Compound	Symmetry	System	Method	Remark	Result
monoclinic hafnium(IV) oxide	#14	P_O center, on the O site with 4 Hf neighbours at a mean 2.20 Å, net spin 0 μB at charge +3 and 1 μB at charge +2, in a metastable form at charge +2	HISS	it has rearranged away from the named sites; one charge is never the lowest (negative U); such values missed their lab check	reorganisation energy λ for q = +3, starting at the q = +2 equilibrium geometry 1.27 eV; electron–phonon coupling strength (Huang–Rhys factor) in charge state +3, from the geometry of charge state +2 42; effective vibrational energy ħΩ of the charge +3 state along the +3/+2 configuration coordinate 26 meV; reorganisation energy λ for q = +2, starting at the q = +3 equilibrium geometry 1.12 eV; electron–phonon coupling strength (Huang–Rhys factor) in charge state +2, from the geometry of charge state +3 35; effective vibrational energy ħΩ of the charge +2 state along the +3/+2 configuration coordinate 27 meV
α-Al2O3	R-3c	Sb on Al's site, net spin 1 μB at charge -1 and 0 μB at charge -2	HISS	such values missed their lab check	reorganisation energy λ for q = -1, starting at the q = -2 equilibrium geometry 1.67 eV; electron–phonon coupling strength (Huang–Rhys factor) in charge state -1, from the geometry of charge state -2 35; effective vibrational energy ħΩ of the charge -1 state along the -1/-2 configuration coordinate 41 meV; reorganisation energy λ for q = -2, starting at the q = -1 equilibrium geometry 1.59 eV; electron–phonon coupling strength (Huang–Rhys factor) in charge state -2, from the geometry of charge state -1 32; effective vibrational energy ħΩ of the charge -2 state along the -1/-2 configuration coordinate 42 meV
beta-trisilicon tetranitride	-	H_i-C_Si, net spin 0 μB at charge -1 and 1 μB at charge -2	DD-r2SCAN	it has rearranged away from the named sites; one charge is never the lowest (negative U); from an extrapolated curve; such values missed their lab check	reorganisation energy λ for q = -2, starting at the q = -1 equilibrium geometry 2.63 eV
4H-carborundum	-	Ti_Si center, on the quasi-cubic site of Si, net spin 0 μB at charge 0 and 1 μB at charge -1	HISS	such values missed their lab check	reorganisation energy λ for q = 0, starting at the q = -1 equilibrium geometry 0.45 eV; electron–phonon coupling strength (Huang–Rhys factor) in charge state 0, from the geometry of charge state -1 5.6; effective vibrational energy ħΩ of the charge 0 state along the 0/-1 configuration coordinate 75 meV; reorganisation energy λ for q = -1, starting at the q = 0 equilibrium geometry 0.44 eV; electron–phonon coupling strength (Huang–Rhys factor) in charge state -1, from the geometry of charge state 0 5.7; effective vibrational energy ħΩ of the charge -1 state along the 0/-1 configuration coordinate 72 meV